When a C atom (bonded to O and Co, and to Cu of the surface; one of 4 alike) of intact adsorbed Co2(CO)8 on bare (111)-oriented copper surface (coverage 1.14 per nm²) is calculated with PBEsol ΔSCF on r²SCAN+rVV10 geometries (remark: not checked against measurements; at best metastable, as a reacted form is lower), the core-level C 1s binding-energy shift (relative to C bonded to O and Co in gaseous Co2(CO)8, a mean over 6 such atoms, after adding the adsorbate-free surface's work function) is -2.88 eV.
When a C atom (bonded to 2 H, N and C; one of 4 alike) of intact adsorbed SiH2(NEt2)2 on clean monoclinic ZrO2(-111) slab (coverage 0.75 per nm²) is calculated with PBEsol ΔSCF on r²SCAN+rVV10 geometries (remark: not checked against measurements), the core-level C 1s binding-energy shift (relative to C bonded to 2 H, N and C in gaseous SiH2(NEt2)2) is -0.63 eV.
We ran r²SCAN ΔSCF on HSE06 geometries on a C atom (bonded to 4 Si at 1.86 to 1.90 Å; 2.3 Å from the defect's centre; 3.7 Å into the 4H-SiC from the interface) at interstitial H (charge -1; 5.5 Å into the 4H-SiC from the interface) in a stack of SiO2 on 4H-SiC(1-100) (remark: atoms' shifts narrowly missed their lab check; one small model of the interface) and found that its core-level C 1s binding-energy shift (relative to the mean line inside the 4H-SiC without the defect) is -0.66 eV.
We ran r²SCAN ΔSCF on r²SCAN+rVV10 geometries on a C atom (in a molecule with no bond to the surface; bonded to 3 H and N; one of 8 alike) of intact adsorbed Hf(NMe2)4 on β-Si3N4 (0001) with surface densities of 6.0 nm⁻² for NH2 and 6.0 nm⁻² for NH (coverage 0.67 per nm²) (remark: not checked against measurements) and found that its core-level C 1s binding-energy shift (relative to C bonded to 3 H and N in gaseous Hf(NMe2)4, a mean over 8 such atoms) is -0.62 eV, its initial-state part of the C 1s shift (relative to C bonded to 3 H and N in gaseous Hf(NMe2)4, a mean over 8 such atoms) is -0.05 eV and its final-state (screening) part of the C 1s shift (relative to C bonded to 3 H and N in gaseous Hf(NMe2)4, a mean over 8 such atoms) is -0.57 eV.
We ran HSE06 ΔSCF on r²SCAN+rVV10 geometries on a C atom (bonded to H and 2 C; one of 3 alike) of intact adsorbed pyridine on monoclinic HfO2(-111) hydroxylated to 2.3 bridged and 2.3 terminal OH groups/nm² (coverage 0.76 per nm²) (remark: not checked against measurements) and found that its core-level C 1s binding-energy shift (relative to C bonded to H and 2 C in gaseous pyridine, a mean over 3 such atoms) is 0.00 eV.
When a C atom (bonded to 3 H and N; C-N 1.45 Å; one of 3 alike) of intact adsorbed Hf(NEtMe)4 on α-cristobalite SiO2(101) slab with a surface F density of 4.9 atoms/nm² (coverage 0.61 per nm²) is calculated with r²SCAN ΔSCF on r²SCAN+rVV10 geometries (remark: not checked against measurements), the core-level C 1s binding-energy shift (relative to C bonded to 3 H and N in gaseous Hf(NEtMe)4, a mean over 4 such atoms) is 0.39 eV, the initial-state part of the C 1s shift (relative to C bonded to 3 H and N in gaseous Hf(NEtMe)4, a mean over 4 such atoms) is 1.02 eV and the final-state (screening) part of the C 1s shift (relative to C bonded to 3 H and N in gaseous Hf(NEtMe)4, a mean over 4 such atoms) is -0.63 eV.
When a C atom (bonded to H, 2 C and Co, and to Mo of the surface; one of 2 alike) of intact adsorbed CoCp2 on bare (110)-oriented molybdenum surface (coverage 0.89 per nm²) is calculated with RPBE ΔSCF on r²SCAN+rVV10 geometries (remark: not checked against measurements; partly dissociated, with a bond stretched by over 18%), the core-level C 1s binding-energy shift (relative to C bonded to 4 H in gaseous CH4, after adding the adsorbate-free surface's work function) is -2.10 eV.
When a C atom (bonded to H, 2 C and Mo, and to Ru of the surface; C-C 1.47 Å, C-Mo 2.41 Å, C-surface Ru 2.25 Å) of intact adsorbed Mo(C6H6)2 on bare (0001)-oriented ruthenium surface (coverage 0.99 per nm²) is calculated with r²SCAN ΔSCF on r²SCAN+rVV10 geometries (remark: not checked against measurements; partly dissociated, with a bond stretched by over 18%; at best metastable, as a reacted form is lower), the core-level C 1s binding-energy shift (relative to C bonded to H, 2 C and Mo in gaseous Mo(C6H6)2, after adding the adsorbate-free surface's work function) is -0.59 eV, the initial-state part of the C 1s shift (relative to C bonded to H, 2 C and Mo in gaseous Mo(C6H6)2, after adding the adsorbate-free surface's work function) is 1.76 eV and the final-state (screening) part of the C 1s shift (relative to C bonded to H, 2 C and Mo in gaseous Mo(C6H6)2, after adding the adsorbate-free surface's work function) is -2.35 eV.
We ran PBEsol ΔSCF on r²SCAN+rVV10 geometries on a C atom (bonded to 2 H, N and C; one of 4 alike) of intact adsorbed Hf(NEtMe)4 on amorphous InGaZnO4 with 6.9 OH per nm² (coverage 0.43 per nm²) (remark: not checked against measurements; one small patch, and a learned potential made the glass; the surface is metastable, as it has a lower form; at best metastable, as a reacted form is lower) and found that its core-level C 1s binding-energy shift (relative to C bonded to 2 H, N and C in gaseous Hf(NEtMe)4) is -0.64 eV.
When a C atom (in C4F5; bonded to 2 F and C; C-F 1.30 to 1.31 Å, C-C 1.34 Å) of reacted hexafluorobutadiene (split into C4F5 (on Si) and F (on Si)) on F-terminated Si(100)-(2×1) (one F per dimer atom) (coverage 0.85 per nm²) is calculated with HSE06 ΔSCF on r²SCAN+rVV10 geometries (remark: not checked against measurements; other products may be lower; less sure, as electrons probably drifted into a level that the hole pulls down), the core-level C 1s binding-energy shift (relative to C bonded to 2 F and C in gaseous C4F6) is -0.84 eV.
When a C atom (bonded to 3 H and O) of intact adsorbed MeOH on 4H-SiC slab with a bare (11-20) face (coverage 0.93 per nm²) is calculated with PBEsol ΔSCF on r²SCAN+rVV10 geometries (remark: not checked against measurements; at best metastable, as a reacted form is lower; less sure, as electrons probably drifted into a level that the hole pulls down), the core-level C 1s binding-energy shift (relative to C bonded to 3 H and O in gaseous MeOH) is -0.42 eV.
When a C atom (in C6H16HfN2; bonded to 3 H and N; one of 2 alike) of the adsorbed product of the step O-H* + O-Hf(NEtMe)3* → (O)2Hf(NEtMe)2* + HNEtMe (earlier: Hf(NEtMe)4 binds at O-H and loses NEtMe as HNEtMe) on amorphous Ta2O5 surface at a coverage of 4.7 OH per nm² (coverage 0.79 per nm²) is calculated with r²SCAN ΔSCF on r²SCAN+rVV10 geometries (remark: not checked against measurements; one small patch, and a learned potential made the glass; the surface is metastable, as it has a lower form; the product may have lower forms), the core-level C 1s binding-energy shift (relative to C bonded to 3 H and N in gaseous Hf(NEtMe)4, a mean over 4 such atoms) is -0.44 eV, the initial-state part of the C 1s shift (relative to C bonded to 3 H and N in gaseous Hf(NEtMe)4, a mean over 4 such atoms) is 0.18 eV and the final-state (screening) part of the C 1s shift (relative to C bonded to 3 H and N in gaseous Hf(NEtMe)4, a mean over 4 such atoms) is -0.62 eV.
When a C atom (bonded to 3 H and N; one of 8 alike) of intact adsorbed Hf(NMe2)4 on bare TiN(100) (coverage 0.86 per nm²) is calculated with r²SCAN ΔSCF on r²SCAN+rVV10 geometries (remark: not checked against measurements; the hole is probably overscreened in this small cell), the core-level C 1s binding-energy shift (relative to C bonded to 3 H and N in gaseous Hf(NMe2)4, a mean over 8 such atoms, after adding the adsorbate-free surface's work function) is -1.54 eV and the final-state (screening) part of the C 1s shift (relative to C bonded to 3 H and N in gaseous Hf(NMe2)4, a mean over 8 such atoms, after adding the adsorbate-free surface's work function) is -1.95 eV.
When a C atom (bonded to 3 H and C; one of 2 alike) of intact adsorbed iPrOH on clean InP(110) slab (coverage 0.68 per nm²) is calculated with PBEsol ΔSCF on r²SCAN+rVV10 geometries (remark: not checked against measurements), the core-level C 1s binding-energy shift (relative to C bonded to 3 H and C in gaseous iPrOH, a mean over 2 such atoms) is -0.74 eV.
When a C atom (bonded to 3 H and C) of intact adsorbed HNEtMe on bare α-Al2O3(0001) (coverage 0.73 per nm²) is calculated with PBEsol ΔSCF on r²SCAN+rVV10 geometries (remark: not checked against measurements), the core-level C 1s binding-energy shift (relative to C bonded to 3 H and C in gaseous HNEtMe) is -0.29 eV.
When a C atom (in C6H14N; bonded to 3 H and C; one of 4 alike) of the adsorbed product of the step SiH3(NiPr2) → SiH3* + NiPr2* on bare Co(0001) (coverage 1.19 per nm²) is calculated with r²SCAN ΔSCF on r²SCAN+rVV10 geometries (remark: not checked against measurements; the product may have lower forms), the core-level C 1s binding-energy shift (relative to C bonded to 3 H and C in gaseous SiH3(NiPr2), after adding the adsorbate-free surface's work function) is -0.84 eV, the initial-state part of the C 1s shift (relative to C bonded to 3 H and C in gaseous SiH3(NiPr2), after adding the adsorbate-free surface's work function) is 1.15 eV and the final-state (screening) part of the C 1s shift (relative to C bonded to 3 H and C in gaseous SiH3(NiPr2), after adding the adsorbate-free surface's work function) is -1.99 eV.
We ran PBEsol ΔSCF on r²SCAN+rVV10 geometries on a C atom (in C10H28N5Ta; bonded to N, and to 3 Ir of the surface) of reacted Ta(NMe2)5 (split into C10H28N5Ta (on Ir and O) and 2 × H (on Ir)) on Ir(111), with a quarter layer of O in fcc hollows (2×2) (coverage 0.98 per nm²) (remark: not checked against measurements; other products may be lower) and found that its core-level C 1s binding-energy shift (relative to C bonded to 3 H and N in gaseous Ta(NMe2)5, after adding the adsorbate-free surface's work function) is -0.01 eV.
We ran RPBE ΔSCF on r²SCAN+rVV10 geometries on a C atom (bonded to 3 H and C) of intact adsorbed RuCpEt(CO)2 on bare (110)-oriented tungsten surface (coverage 0.88 per nm²) (remark: not checked against measurements) and found that its core-level C 1s binding-energy shift (relative to C bonded to 3 H and C in gaseous RuCpEt(CO)2, after adding the adsorbate-free surface's work function) is -0.79 eV.
We ran HSE06 ΔSCF on r²SCAN+rVV10 geometries on a C atom (bonded to 3 H and Al; one of 2 alike) of intact adsorbed AlMe3 on clean GaN(10-10) slab (coverage 1.01 per nm²) (remark: not checked against measurements; partly dissociated, with a bond stretched by over 18%; at best metastable, as a reacted form is lower) and found that its core-level C 1s binding-energy shift (relative to C bonded to 3 H and Al in gaseous AlMe3) is -1.08 eV.
We ran PBEsol ΔSCF on r²SCAN+rVV10 geometries on a C atom (in C2H5; bonded to 2 H and C, and to Ge of the surface) of reacted ZnEt2 (split into C2H5ClZn (with Cl from the slab, on Cl) and C2H5 (on Ge)) on Si0.5Ge0.5(100)-(2×1):Cl with one Cl per dimer atom (coverage 0.82 per nm²) (remark: not checked against measurements; one random arrangement of the alloy; other products may be lower) and found that its core-level C 1s binding-energy shift (relative to C bonded to 2 H, C and Zn in gaseous ZnEt2) is -0.13 eV.
We ran RPBE ΔSCF on r²SCAN+rVV10 geometries on a C atom (bonded to 3 H and N; one of 8 alike) of intact adsorbed Hf(NMe2)4 on bare (111)-oriented rhodium surface (coverage 1.01 per nm²) (remark: not checked against measurements) and found that its core-level C 1s binding-energy shift (relative to C bonded to 3 H and N in gaseous Hf(NMe2)4, a mean over 8 such atoms, after adding the adsorbate-free surface's work function) is -0.53 eV.
When a C atom (in C11H18OTi; bonded to 3 H and O) of the adsorbed product of the step O-H* + O-Ti(C5Me5)(OMe)2* → (O)2Ti(C5Me5)(OMe)* + MeOH (earlier: Ti(C5Me5)(OMe)3 binds at O-H and loses OMe as MeOH) on OH-terminated anatase TiO2(001) (4.7 terminal OH nm⁻²) (coverage 0.78 per nm²) is calculated with HSE06 ΔSCF on r²SCAN+rVV10 geometries (remark: not checked against measurements; the real surface's full reconstruction is left out; the product may have lower forms), the core-level C 1s binding-energy shift (relative to C bonded to 3 H and O in gaseous Ti(C5Me5)(OMe)3) is 0.40 eV.
We ran PBEsol ΔSCF on r²SCAN+rVV10 geometries on a C atom (in C2H5Zn; bonded to 3 H and C) of the adsorbed product of the step S-H* + ZnEt2 → S-ZnEt* + C2H6 on zinc-blende ZnS(110) at 1 ML H2S (one per top Zn), a third of it split into SH and H (coverage 0.82 per nm²) (remark: not checked against measurements; the surface is metastable, as it has a lower form; the product may have lower forms) and found that its core-level C 1s binding-energy shift (relative to C bonded to 3 H and C in gaseous ZnEt2) is -1.58 eV.
We ran HSE06 ΔSCF on r²SCAN+rVV10 geometries on a C atom (bonded to H, N and 2 C; one of 2 alike) of intact adsorbed SiH3(NiPr2) on bare Ge(100), with buckled dimers (p(2×2)) (coverage 0.78 per nm²) (remark: not checked against measurements) and found that its core-level C 1s binding-energy shift (relative to C bonded to H, N and 2 C in gaseous SiH3(NiPr2)) is -0.39 eV.
We ran CCSD(T) with a fixed core hole on r²SCAN+rVV10 geometries on a C atom (bonded to 3 H and N; one of 2 alike) of gaseous ethyldimethylamine (NEtMe2) (isolated molecule) and found that its core-level C 1s binding-energy shift (relative to C bonded to 4 H in gaseous CH4) is 0.37 eV.
When a C atom (in C6H18N3Ti; bonded to 3 H and N; C-N 1.47 Å; one of 5 alike) of the adsorbed product of the step Ti(NMe2)4 → Ti(NMe2)3* + NMe2* on clean AlN(10-10) slab (coverage 1.08 per nm²) is calculated with r²SCAN ΔSCF on r²SCAN+rVV10 geometries (remark: not checked against measurements; the product may have lower forms), the core-level C 1s binding-energy shift (relative to C bonded to 3 H and N in gaseous Ti(NMe2)4, a mean over 8 such atoms) is 0.01 eV, the initial-state part of the C 1s shift (relative to C bonded to 3 H and N in gaseous Ti(NMe2)4, a mean over 8 such atoms) is 1.26 eV and the final-state (screening) part of the C 1s shift (relative to C bonded to 3 H and N in gaseous Ti(NMe2)4, a mean over 8 such atoms) is -1.25 eV.
We ran RPBE ΔSCF on r²SCAN+rVV10 geometries on a C atom (bonded to H, 2 C and Pt; one of 3 alike) of intact adsorbed Pt(MeCp)Me3 on bare CoSi2(111), ending in a Si-Co-Si trilayer (coverage 0.91 per nm²) (remark: not checked against measurements) and found that its core-level C 1s binding-energy shift (relative to C bonded to H, 2 C and Pt in gaseous Pt(MeCp)Me3, a mean over 3 such atoms, after adding the adsorbate-free surface's work function) is -0.35 eV.
When a C atom (in C6H18HfN3; bonded to 3 H and N; one of 6 alike) of the adsorbed product of the step Hf(NMe2)4 → Hf(NMe2)3* + NMe2* on bare wurtzite ZnO(10-10) (coverage 0.75 per nm²) is calculated with HSE06 ΔSCF on r²SCAN+rVV10 geometries (remark: not checked against measurements; the product may have lower forms), the core-level C 1s binding-energy shift (relative to C bonded to 3 H and N in gaseous Hf(NMe2)4, a mean over 8 such atoms) is -0.13 eV.
When a C atom (bonded to 2 O and C, and to Ta of the surface) of intact adsorbed acetic acid on bare (110)-oriented tantalum surface (coverage 0.81 per nm²) is calculated with RPBE ΔSCF on r²SCAN+rVV10 geometries (remark: not checked against measurements; at best metastable, as a reacted form is lower), the core-level C 1s binding-energy shift (relative to C bonded to 2 O and C in gaseous AcOH, after adding the adsorbate-free surface's work function) is -3.25 eV.
We ran r²SCAN ΔSCF on r²SCAN+rVV10 geometries on a C atom (bonded to 3 H and N; C-N 1.44 Å; one of 2 alike) of intact adsorbed Hf(NMe2)4 on hydroxylated MgO(111) surface with 13.1 bridging OH groups per nm² (coverage 1.09 per nm²) (remark: not checked against measurements) and found that its core-level C 1s binding-energy shift (relative to C bonded to 3 H and N in gaseous Hf(NMe2)4, a mean over 8 such atoms) is -2.40 eV, its initial-state part of the C 1s shift (relative to C bonded to 3 H and N in gaseous Hf(NMe2)4, a mean over 8 such atoms) is -1.65 eV and its final-state (screening) part of the C 1s shift (relative to C bonded to 3 H and N in gaseous Hf(NMe2)4, a mean over 8 such atoms) is -0.75 eV.